First-principles data

Task: estimate the r²SCAN molecular dynamics result for a knocked-on tungsten atom in WS2 (tungsten(IV) sulfide) (2H polytype, bonded to 6 S, 150-atom cell at 0 K, at r2SCAN+rVV10's lattice, kicked about 3° off [0001], 48° from pointing at a bonded neighbour, on a line that passes 0.2 Å from the S atom 4.7 Å ahead).
Answer: greatest distance of the primary recoil atom from its original site for an initial kinetic energy of 6.91 eV 0.93 Å, greatest distance of the primary recoil atom from its original site for an initial kinetic energy of 11.9 eV 1.46 Å, greatest distance of the primary recoil atom from its original site for an initial kinetic energy of 14.3 eV 1.79 Å, greatest distance of the primary recoil atom from its original site for an initial kinetic energy of 15.7 eV 2.65 Å and greatest distance of the primary recoil atom from its original site for an initial kinetic energy of 17.2 eV 2.97 Å

Q: What does r²SCAN molecular dynamics give for a knocked-on oxygen atom in InGaZnO4 (indium gallium zinc oxide) (layered, Ga/Zn-ordered structure, axes b < a < c, bonded to 1 Ga and 3 In, 182-atom cell at 0 K, kicked along [-0.05 1 0.05], 39° from pointing at a bonded neighbour, on a line that passes 0.5 Å from the O atom 3.3 Å ahead) (remark: may be off, as a trajectory didn't conserve energy well)?
A: The greatest distance of the primary recoil atom from its original site for an initial kinetic energy of 15.7 eV is 4.33 Å.